DFT results

[rev-vdW-DF2] SiH3N(CH3)2 adsorbed on Si-terminated Mo3Si(110) precovered with 14.8 F per nm², 1.35 nm² cell (remark: the surface itself rearranges; the layer rearranges into a lower form than its reference; an adsorbed state may be short-lived; it may split as it lands; may include a further rebuilding of the surface): net charge of the adsorbed species by Bader analysis = 0.33 e, adsorption-induced work function shift Δφ = -1.00 eV, highest harmonic wavenumber of the adsorbate = 3050 cm^-1
[r2SCAN+rVV10] atomic N adsorbed on fluorinated α-Al2O3(0001), with 5.1 terminal F and 5.1 bridging F per nm², coverage 0.73 per nm² (remark: a bond of the surface opens): net charge of the adsorbed species by Bader partitioning = -0.53 e, ΔE_vac on adsorption = 0.03 eV, absolute net spin population of the adsorbate from Hirshfeld analysis = 0.79 μB